Simulation summary

MgCdSSe (P3m1, #156), In_Cd, substituted fraction x = 1/9 by PBEsol -> computed largest Eg near the Fermi energy 1.396 eV, computed E_gap (HOMO-LUMO) 0.000 eV